Computed values

Formula	Symmetry	System	Functional	Remark	Calculated band gap [eV]	measured
SrCo₂Ga₂	#139	(100) surface, 6.2 Å film	HISS	-	0.00	-
HfTaW2Si2	Fmm2	(110) surface, 4.4 Å film	HISS	-	0.00	-
AgGaOS	#14	(001) surface, 11.6 Å film	HSE06	-	2.69	-
SrIn2N2	P63/mmc	(11-20) surface, 3.5 Å film	HSE06	-	1.37	-
GaAlGe	#216	(110) surface, 4.4 Å film	HSE06	-	0.00	-
BaPdO₃	#12	-	SOGGA	-	1.50	-
AIS (AgInS₂)	#31	-	PBEsol	-	0.00	AgInS2 (chalcopyrite, I-42d): band gap = 1.9 eV
Ti₂Bi	#139	(100) surface, 8.1 Å film	r2SCAN	-	0.00	-
Na₂C₂PN	#25	-	PBEsol	-	2.22	-
BaSrCu₂Si₂	#164	(112̄0) surface, 4.1 Å film	HSE06	-	0.00	-
PdCuAgAu₅	#15	-	r2SCAN	-	0.00	-
AgBiSF₂	#63	(110) surface, 11.0 Å film	HSE06	doubtful: the cells may differ in a second way, such as a distortion that only some of them made, so their differences needn't come from the stated change	3.79	-
Ba2Si3O8	P21/c	(100) surface, 12.4 Å film	vdW-DF2	-	3.54	-
Fe₄PtNi	-	(110) film, about 8 Å thick (on the ordered crystal's own axes), with Cu for the outermost Fe	HSE06	-	0.00	-
Sr₆TiMnSn₂O₁₄	#38	-	r2SCAN	-	1.62	-
Zn2Sn2BiAsSb2	P1	-	AM05	-	0.00	-
Cs2MgSnTe4	I-42m	(100) surface, 4.5 Å film	N12-SX	-	2.43	-
UPb₂TeO₈	#14	(001) surface, 7.9 Å film	r²SCAN+rVV10	-	2.02	-
Ca2HfO4	Pbam	-	GW (G₀W₀@r²SCAN)	-	5.90	-
Ba₄LaO₅	#79	-	HSE06	-	0.00	-
MgTiAu₄	#65	-	HSE06	-	0.00	-
Sc₆Zn₅Sn	-	(010) film, about 7 Å thick ({110} on the underlying cubic axes), with Lu for the outermost Sc	HSE06	-	0.00	-
Cu₅Al₂Si	#139	(100) surface, 9.4 Å film	TASK	-	0.00	-
CaAu₂Al	#62	(100) surface, 11.2 Å film	HSE06	-	0.00	-